Simulation summary

According to r2SCAN, SnAlMn₄Ge (P4/nmm) has a density of 6.52 g/cm³, an energy above competing phases of 76 meV/atom and a states at Fermi level of 0.40 per eV per atom.

At the r2SCAN level, Sr3VSb3 (Pnma) shows a density of 4.64 g/cm³, an energy above competing phases of 83 meV/atom and a cohesive energy of 3.48 eV/atom.

At the r2SCAN level, Mn₂NiLaN₃ (P2₁2₁2₁) shows a density of 6.35 g/cm³, an energy above competing phases of 68 meV/atom, a cohesive energy of 4.96 eV/atom and a states at Fermi level of 0.13 per eV per atom.

According to r2SCAN+U, CoYSr₂O₅ (P4/mmm) has a density of 5.47 g/cm³, an energy above competing phases of 111 meV/atom and a states at Fermi level of 0.26 per eV per atom.

At the r2SCAN level, Ga₂FeCoSr₄As₂O₆ (P4̄m2) shows a density of 5.78 g/cm³ and a cohesive energy of 4.87 eV/atom.

According to r2SCAN+rVV10, Bi (I-43d) has a density of 11.05 g/cm³, an energy above competing phases of 130 meV/atom, a cohesive energy of 2.39 eV/atom and a states at Fermi level of 0.58 per eV per atom. In the lab, Bi (R-3m) shows a density of 9.747 g/cm³ (at STP) and a cohesive energy of 2.15 eV per atom.

According to r2SCAN, AgCs₂Sb (Cmcm) has a density of 4.84 g/cm³, an energy above competing phases of -22 meV/atom and a cohesive energy of 2.20 eV/atom.

According to r2SCAN, CuPtFeCrW₄ (P4/nmm) has a density of 15.61 g/cm³, a cohesive energy of 6.21 eV/atom and a states at Fermi level of 0.521 per eV per atom.